Calculated properties

Task: estimate the r²SCAN on HSE06 geometries result for a Fe_Ge center in Ge-I (at the measured lattice, charge -2, spin 2, about D2d symmetry).
Answer: total iron spin population 3.34 electrons and total germanium spin population 0.66 electrons

Q: What does PBEsol on HSE06 geometries give for Zn_Ga–Fe_Ga in monoclinic Ga₂O₃ (charge state -1, total spin 5/2, Ga sites with CN = 4 (avg. Ga–O 1.84 Å) and CN = 6 (avg. 2.00 Å), point group ≈ C1)?
A: The total iron spin population is 4.03 electrons, the total gallium spin population is 0.06 electrons, the total oxygen spin population is 0.90 electrons and the total zinc spin population is 0.02 electrons.